Simulation summary

Formula & Symmetry & Method & Calculated band gap [eV] \\
\hline
B$_6$AsP$_5$ & P3m1 & HSE & 1.6 \\
InTaO4 & P4/m & HSE & 4.9 \\